Calculated properties

With r2SCAN+rVV10, we obtain for BaCuO2 (space group Cmcm, no. 63) a ferromagnetic stabilization energy relative to the lowest competing magnetic order of -6 meV per magnetic atom.
Calculations on Be2MnO3 (space group Cmc21, no. 36) with r2SCAN+U yield a ferromagnetic stabilization energy relative to the lowest competing magnetic order of -57 meV per magnetic atom.
With r2SCAN+U, we obtain for K2CuMnF6 (space group Cmc21) a ferromagnetic stabilization energy relative to the lowest competing magnetic order of -94 meV per magnetic atom.
Calculations on LiRuWO6 (space group P-421m, no. 113) with r2SCAN+U yield a ferromagnetic stabilization energy relative to the lowest competing magnetic order of -231 meV per magnetic atom.
With r2SCAN+rVV10, we obtain for RbRuBr6 (space group R-3m, no. 166) a ferromagnetic stabilization energy relative to the lowest competing magnetic order of -24 meV per magnetic atom.
With DFT (r2SCAN), we obtain for Ac2Ti2As2O3 (space group I4/mmm, no. 139) (remark: the magnetic order is undecided) a ferromagnetic stabilization energy relative to the lowest competing magnetic order of 0.0 meV per magnetic atom.
With DFT (r2SCAN), we obtain for MnIrAs (space group Pnma) a ferromagnetic stabilization energy relative to the lowest competing magnetic order of 48 meV per magnetic atom.
With DFT (r2SCAN), we obtain for Mn3Fe2WO9 (space group P63cm) a ferromagnetic stabilization energy relative to the lowest competing magnetic order of -150 meV per magnetic atom.
With r2SCAN+U, we obtain for Mn2GeO4 (space group I-42d) a ferromagnetic stabilization energy relative to the lowest competing magnetic order of -46 meV per magnetic atom.
With r2SCAN+U, we obtain for Cs3Co2Fe2O8 (space group P1, no. 1) a ferromagnetic stabilization energy relative to the lowest competing magnetic order of -466 meV per magnetic atom.
Calculations on CdFeMo2O8 (space group I-4, no. 82) with r2SCAN+U yield a ferromagnetic stabilization energy relative to the lowest competing magnetic order of -2 meV per magnetic atom.
Calculations on Na2OsTaO6 (space group P21/c, no. 14) with DFT (r2SCAN) yield a ferromagnetic stabilization energy relative to the lowest competing magnetic order of -273 meV per magnetic atom.